When a defect pair of a nitrogen atom occupying a selenium lattice site and a hydrogen interstitial in 2H-tungsten(IV) selenide (2H polytype, at the measured lattice, charge 0, atom: W with 1 N at 2.10 Å and 5 Se at 2.53 Å, 2.1 Å from the defect) is calculated with r2SCAN ΔSCF (remark: such values missed their lab check, which had only other elements), the core-level W 4f binding-energy shift (relative to the perfect crystal) is 0.12 eV, the initial-state part of the W 4f shift (relative to the perfect crystal) is 0.10 eV and the final-state (screening) part of the W 4f shift (relative to the perfect crystal) is 0.02 eV.